[r²SCAN] CaLa2TiO6 in P21/c: volume = 14 Å³/atom
[r²SCAN] Fe2MnY2 in Pmmn, no. 59: volume = 20 Å³/atom
[r²SCAN] B3NiSc in Cmcm, no. 63: volume = 9 Å³/atom
[r²SCAN] Ti4Cr2Ga3C3 in C2/c: volume = 13 Å³/atom
[r²SCAN] Ni2PtAl in I-4m2: volume = 12 Å³/atom
[r²SCAN] CuPt2Sr4 in R-3m, no. 166: volume = 28 Å³/atom
[r²SCAN] PdWZr2 in P4/mmm, no. 123: volume = 19 Å³/atom
[r2SCAN+U] La2FeO5 in Pnma: volume = 15 Å³/atom
[r²SCAN] GaNb2V3 in R-3m, no. 166: volume = 15 Å³/atom
[r2SCAN+U] K2PbUCl8 in P2/m: volume = 35 Å³/atom
[r²SCAN] Co2IrZr6 in Immm, no. 71: volume = 19 Å³/atom
[r²SCAN] C2GaSiV4 in P-6m2, no. 187: volume = 11 Å³/atom
[r²SCAN] C2Mn3Zn in P63/mmc, no. 194: volume = 10 Å³/atom
[r²SCAN] GeLa3Pt in Pnma, no. 62: volume = 30 Å³/atom
[r²SCAN] Al3Ca4Ge in Pmm2, no. 25: volume = 27 Å³/atom
[r2SCAN+rVV10] Cl4KSc in Pbcn, no. 60: volume = 30 Å³/atom
[r²SCAN] F4K2O2W in C2/m, no. 12: volume = 15 Å³/atom
[r²SCAN] AuBa3Pd in C2/m, no. 12: volume = 36 Å³/atom
[r²SCAN] NiPdTi2 in Pmm2, no. 25: volume = 14 Å³/atom
[r²SCAN] Al2Au4CaZn in R-3m, no. 166: volume = 19 Å³/atom
[r2SCAN+rVV10] C15H13ClO5 in P-1, no. 2: volume = 10 Å³/atom
[r²SCAN] LiS8Zr4 in F-43m, no. 216: volume = 23 Å³/atom
[r²SCAN] In2MgSc5 in Amm2, no. 38: volume = 23 Å³/atom
[r2SCAN+rVV10] CeK3Te6U2 in C2/m, no. 12: volume = 37 Å³/atom